First-principles data

Calculations on LiNbO3-type ZnGeO3 [R3c] (-0.8% biaxial strain in the (11-20) plane) with r2SCAN yield a cell volume per atom of 9 A^3/atom.

With PBEsol, we obtain for MgLa2CoCu [P4/mmm] (on the lattice of MgLa2CoAg) a calculated Eg of 0.0 eV.

With revTPSS, we obtain for Nb3MoRu2 [P4/mmm] (remark: doubtful) a N(E) within ~0.2 eV of EF of 0.777 states/eV per atom.

Calculations on BAl2Sb2As [P3m1] with SevenNet-0 (machine-learned potential) yield a lowest zone-center optical phonon frequency (negative if imaginary) of 25.61 cm⁻¹.

Calculations on VPd2Ge [I4/mmm] with OFR2 (remark: not the ground state) yield a N(E) within ~0.2 eV of EF of 0.454 states/eV per atom, an avg. Fermi velocity vF of 3.322 10⁵ m/s, a spin polarization near EF of 25.94 % and a largest local magnetic moment (spin contribution) of 1.246 μ_B.

With LDA, we obtain for C14H8S2 [P21/c] a me* of 2.17 m_0.

With r2SCAN, we obtain for RuGaCl6 [R-3] a density ρ of 3.818 g cm⁻³, a mean nearest-neighbor separation of 2.375 Å, a unit-cell edge length a of 5.992 Å, a lattice parameter c of 16.09 Å and an avg. NN distance at the Cl site (2 neighbors) of 2.385 Å.

Calculations on Ta4AlSn [I422] with vdW-DF3-opt2 (remark: doubtful: it includes the strain energy of another functional's geometry) yield a formation energy of 0.1 eV/atom.

With PBEsol+DMFT, we obtain for FeCo5Ga2 [I4/mmm] (-1% uniaxial strain along [100]) a largest long-lived d-shell local moment in the paramagnetic state of 2.491 μ_B and a maximum instantaneous local moment of a d shell of 2.732 μ_B.

Calculations on ZnAlSbSe [R3m] with PET-OMat-S (machine-learned potential) yield a lowest zone-center optical phonon frequency (negative if imaginary) of 50.57 cm⁻¹.

Calculations on TaVN [P4/nmm] with r2SCAN yield a formation energy of -1.0 eV/atom.

Calculations on CoNi7Si2Ge2 [Pm] (at 10 GPa) with WC yield a N(E) within ~0.4 eV of EF of 0.445 states/eV per atom.

Calculations on Sc2Pt6B [Fm-3m] with SCAN yield a N(E) within ~0.2 eV of EF of 0.668 states/eV per atom.

With PBEsol, we obtain for Y9In3O2 [P-3m1] (+1.8% shear strain between [11-20] and [1-100]) a N(E) within ~0.4 eV of EF of 0.771 states/eV per atom, an E(ε) − E(0) of 1.036 meV per atom and a τ of 0.793 GPa.

With r2SCAN+rVV10, we obtain for Ta6MoW4Ru [Imm2] (remark: doubtful: it includes the strain energy of another functional's geometry) a formation energy of -0.2 eV/atom.

With LDA, we obtain for CH4N2O [Pnma] (at 6 GPa) a calculated Eg of 4.5 eV.